Simulation summary

1. Fe3Ni2 [Pmna]: r²SCAN average Fe Bader charge 0.19 e, average Ni Bader charge -0.28 e
2. PaCo6Si4 [P-6m2, no. 187]: r²SCAN plasma frequency ω_p 1.94 eV, r.m.s. Fermi speed 2.11 ×10⁵ m/s, interconnect figure of merit ρλ 29.3 ×10⁻¹⁶ Ω m², plasma frequency along the direction where it is lowest 1.60 eV, plasma frequency along the direction where it is highest 2.48 eV, product of resistivity and electron mean free path along the most favourable axis 18.5 ×10⁻¹⁶ Ω m²
3. Nb2Ru3Pd3 [Pmmm, no. 47]: r²SCAN elastic constant C44 170 GPa, elastic constant C55 169 GPa, elastic constant C66 162 GPa
4. Co3Zn2Ga2 [R-3m]: r²SCAN mean Bader basin volume V_Bader of Co 12.4 Å3, mean Bader basin volume V_Bader of Zn 13.7 Å3, mean Bader basin volume V_Bader of Ga 12.7 Å3
5. Dion–Jacobson RbSr2Nb3O10: r²SCAN magnitude of C_Q(Sr) 13.3 MHz, highest pure quadrupole resonance frequency of strontium 2.22 MHz
6. L21 HfMnRh2: r²SCAN electronic DOS at the Fermi energy 0.26 per eV per atom
7. La3Ni2O7 (La-327) [I4/mmm, no. 139]: r2SCAN+U formation energy per atom -2.80 eV/atom
8. ScMgAu4 [C2/m, no. 12]: r²SCAN small-sphere absorption in water over the 400–700 nm range 20 μm²/μm³, small-sphere absorption in water over the 700–1350 nm range 7.2 μm²/μm³
9. Rb3Fe2I8 [P1]: r2SCAN+U+rVV10 E above hull 46 meV per atom, ρ_calc 4.02 g cm⁻³, spin-orbit-corrected formation energy per atom -0.944 eV/atom
10. SrCu2O4 [I4_1/a, no. 88]: r²SCAN effective hole mass parallel to the ab plane 10 m₀, effective mass of holes in the c direction 9.8 m₀
11. TaWCrMn [F-43m]: r²SCAN Ta 5d orbital occupancy per atom 4.0, E_F-referenced center of mass of the occupied Ta 5d partial DOS -2.94 eV, W 5d orbital occupancy per atom 4.9, E_F-referenced center of mass of the occupied W 5d partial DOS -3.10 eV, Cr 3d orbital occupancy per atom 5.3, E_F-referenced center of mass of the occupied Cr 3d partial DOS -2.01 eV
12. K2MgSnSe4 [I-42m, no. 121]: r2SCAN+rVV10 shear modulus G 16.6 GPa, Young's modulus of elasticity 41.2 GPa, Poisson's ratio 0.24, ρ_calc 4.05 g cm⁻³, bulk modulus 25.8 GPa, elastic anisotropy (universal index) 0.55